1. TiPtSi₂, (010)-oriented slab, thickness: approx. 9 Å, indexing: ordered cell, substitution: Al for outermost Si: GGA-PBE DOS near E_F (about ±0.2 eV) 0.600 states/eV per atom